Calculations on KBCl4 [P21] with r2SCAN+rVV10 yield a mean atomic volume of 25 Å³/atom.
With PBEsol, we obtain for Si: silicon with 1 B and 1 Si added, structure 129b9d a ΔE vs. initial structure of -0.39 eV.